First-principles data

| Compound | Symmetry | Functional | Result |
|---|---|---|---|
| Cr(OH)S | I41md | PBE | crystal density 3.37 g/cm^3; decomposition energy (negative if stable) 65 meV atom⁻¹; cohesive energy E_c 4.19 eV atom⁻¹ |
| monoclinic InNbO4 (indium niobate) | P2/c | r2SCAN | crystal density 6.22 g/cm^3; decomposition energy (negative if stable) -54 meV atom⁻¹; cohesive energy E_c 5.88 eV atom⁻¹ |
| rhombohedral LaY3P4 (lanthanum yttrium phosphide) | R-3m | r2SCAN+rVV10 | crystal density 4.52 g/cm^3; decomposition energy (negative if stable) 119 meV atom⁻¹; cohesive energy E_c 5.68 eV atom⁻¹; DOS(E_F) 0.05 per eV per atom |
| rhombohedral LiLuO2 (lithium lutetium oxide) | R-3m | PBE | crystal density 7.51 g/cm^3; cohesive energy E_c 5.85 eV atom⁻¹ |
| Cs3AlBi2 | Ibam | PBE | crystal density 4.68 g/cm^3; decomposition energy (negative if stable) -11 meV atom⁻¹; cohesive energy E_c 2.12 eV atom⁻¹ |
| monoclinic TlMoCl3 (thallium molybdenum chloride) | P21/m | r2SCAN+U+rVV10 | crystal density 4.92 g/cm^3; decomposition energy (negative if stable) 155 meV atom⁻¹ |
| hexagonal RbBaLuF6 (rubidium barium lutetium fluoride) | P-6 | r2SCAN | crystal density 6.20 g/cm^3; decomposition energy (negative if stable) 44 meV atom⁻¹; cohesive energy E_c 5.37 eV atom⁻¹ |
| monoclinic KCuThSe3 (potassium copper thorium selenide) | P21/m | r2SCAN | crystal density 5.43 g/cm^3; cohesive energy E_c 4.55 eV atom⁻¹ |